Compound  Space group  Case  Theory  Remark  Result
gaseous TeCl  -  name: tellurium monochloride  ωB97M-V without VV10//ωB97X-D3(BJ)  -  dipole moment 1.47 D
HfZrO4  Pc, monoclinic  F_{O}–Si_{Hf}, an ordered alloy, in its lowest form at each charge  DD-r2SCAN  its two charges lie on unlike sites or axes; not checked against measurements  transition level above valence band (+1/-1) 5.50 eV; pressure coefficient of the transition level's height above the valence band (+1/-1) 8 meV/GPa; pressure coefficient of the transition level's depth below the conduction band (+1/-1) 5 meV/GPa
the reaction H2* + O* → OH* + H* on Ru(0001) precovered with 11.8 O per nm²  -  1.02 nm² cell  rev-vdW-DF2  not checked against measurements; a stray imaginary mode, so a lower structure may lie near  reaction energy (each species adsorbed separately) -0.60 eV
calcium-doped HfO2, antipolar orthorhombic phase (Pbca), 3.12% of cation sites doped, 1.56% of oxygen sites vacant as compensation  -  clamped to the polar phase's (001) plane at +2% biaxial strain, in its own lowest orientation, one quasi-random Hf31CaO63 cell  HSE06 on r2SCAN+rVV10 geometries  not checked against measurements  highest filled level relative to the polar Pca21 film's (aligned at the anions) -0.08 eV; lowest empty level relative to the polar Pca21 film's (aligned at the anions) 0.54 eV
wurtzite AlN with Zn on 25% of the cation sites and Ge on 25% of the cation sites  -  stress-free, one quasi-random Al24Zn12Ge12N48 cell  GGA-PBEsol  not checked against measurements  lattice constant a 3.148 Å; lattice constant c 5.105 Å
t-ZrO2:Mg (P42/nmc) with 3.12% Mg on the cation sublattice and 1.56% charge-compensating V_O on the O sublattice  -  clamped to the polar phase's (111) plane at +3% biaxial strain, in its own lowest orientation, one quasi-random Zr31MgO63 cell  DFT-LDA  the same calculation in r2SCAN+rVV10 missed its lab check; the tetragonal cell is distorted, and is tetragonal only on average  mean static permittivity (at fixed strain) 30.5; static permittivity normal to the film (at fixed strain, with its fourfold axis at about 55° to the film's normal) 24.1; lowest principal static permittivity (at fixed strain) 21.1; middle principal static permittivity (at fixed strain) 29.2; highest principal static permittivity (at fixed strain) 41.2
diamond cubic Si  -  Ir_{i} center, net spin 1 μB at charge 0 and 0 μB at charge -1  HSE  such values missed their lab check  relaxation energy (charge 0, from the geometry of charge -1) 0.19 eV; Huang Rhys factor (charge 0, from the geometry of charge -1) 17; effective phonon energy (charge 0, along the 0/-1 configuration coordinate) 11 meV; relaxation energy (charge -1, from the geometry of charge 0) 0.19 eV; Huang Rhys factor (charge -1, from the geometry of charge 0) 18; effective phonon energy (charge -1, along the 0/-1 configuration coordinate) 11 meV
InGaZnO4 in a low-density amorphous state at 5.53 g/cm³  -  In atom (with a share of the trapped electrons; neighbours O at 2.14, 2.18 and 2.22 Å; nearest metal In at 3.05 Å; 4.12 Å from the defect) at interstitial H (charge -1; as a hydroxyl; nearest metals Ga at 2.4 Å, Ga at 2.5 Å, Zn at 2.5 Å, Zn at 2.7 Å and In at 2.9 Å)  HSE06 on r2SCAN geometries  such values missed their lab check, which had only other elements; a learned potential made the glass; metals trap two of the electrons, and in HSE06 such forms are almost never as stable as charge +1; includes a lasting rearrangement of the glass  quadrupole coupling C_Q of ¹¹⁵In -195 MHz; field-gradient asymmetry η 0.57